Computed values

DFT-r2SCAN predicts that the (100) surface plane of tetragonal Mn2CoBe (space group No. 136) has a work function Φ of 4.26 eV.
DFT-r2SCAN gives the (210) surface plane of cubic triiron aluminide (Fe3Al) (space group No. 223) a work function Φ of 4.35 eV.
DFT-r2SCAN gives the (10-10) surface plane of trigonal Sc3PtZn2 (space group No. 164) a work function Φ of 3.73 eV.
DFT (LDA) gives the (02-21) surface plane of rhombohedral FeRh3Bi12 (space group No. 148) (NSP calculation) a work function Φ of 4.25 eV.